Crystal  Space group  Case  Method  Volume per atom [Å3/atom]
AgAlSSe  Cc  -1.5% biaxial strain in the (010) plane  MACE-MPA-0 (machine-learned potential)  23
Ta3W2Pt5  P4/mmm  -0.75% biaxial strain in the (001) plane  DFT (PBEsol)  15